Computed values

hexagonal TiMoN₂ (space group P6̄m2, hexagonal), tin at the molybdenum position, 12.5% Sn-doped / LAK / density of states within about 0.4 eV of the Fermi energy 0.454 states/eV per atom
TaSiC2 (space group P3m1), As substituting for C (next to 3 Si and 1 Ta), 5.56% As / PBEsol / density of states within about 0.4 eV of the Fermi energy 0.322 states/eV per atom
orthorhombic TaTi₃Si₄ (space group Pmmm, orthorhombic), tungsten at the tantalum position, site fraction 1/4 / LDA / density of states within about 0.4 eV of the Fermi energy 0.623 states/eV per atom
orthorhombic Sn₃SbAs₂ (space group Immm, orthorhombic) / PBE / density of states within about 0.4 eV of the Fermi energy 0.450 states/eV per atom / ħω_p (directional average) 7.842 eV / direction-averaged ρλ 10.42 10⁻¹⁶ Ω m²